Simulation summary

* MnAcTeO6 in P-31m, no. 162: LAK (remark: not the ground state) magnetization M 0.33 μB/atom
* PbInSb in Cm, no. 8: HSE DOS within ~0.4 eV of EF 0.408 states/eV per atom